At the r²SCAN level, Cu2C3S3 in P-1 shows a lattice parameter a of 3.884 angstrom, a lattice parameter b of 8.230 angstrom and a unit cell dimension c of 8.319 angstrom. At the r²SCAN level, Sc6Se8Y in I4/mmm shows a lattice parameter a of 7.739 angstrom and a unit cell dimension c of 10.92 angstrom. According to r²SCAN, Zr substituting for Nb in NbMo4 in I4/m (1 in 5) has a lattice parameter a of 7.129 angstrom, a unit cell dimension c of 3.179 angstrom, a ⟨d⟩ from the doped site to its 8 NNs of 2.807 angstrom and a relative change in volume per atom of 0.731 %. According to PBEsol, Sc substituting for Ti (next to 4 Co, 4 Ru and 6 Ti) in Ti3RuCoCu in P4mm (1 in 12) has a lattice parameter a of 3.020 angstrom, a unit cell dimension c of 9.037 angstrom, a ⟨d⟩ from the doped site to its 14 NNs of 2.811 angstrom and a relative change in volume per atom of 1.120 %.